Formula  Case  Method  Remark  Desorption energy E<sub>des</sub> of the volatile product [eV]
α-SiO<sub>2</sub> (cristobalite) (101) functionalized with 4.9 NH<sub>2</sub> groups per nm²  etch step (*O)2SiF2 + HF(g) + H2O(g) → (*O)SiF3 + *OH + H2O(g) (HF breaking the Si-O back bond, with H2O as the proton's relay; once the site has reacted with 1 HF), simulation cell of 1.63 nm²  r²SCAN+rVV10  not checked against measurements; a better way to the gas may need less; the surface is metastable, as it has a lower form  0.69